First-principles data

At the mBEEF level, BaCaLa2Rh [P4/mmm] shows a formation energy of -0.34 eV/atom.
According to OFR2, Ta2VN3 [Amm2] has a density of states within about 0.2 eV of the Fermi level of 0.083 states/eV per atom.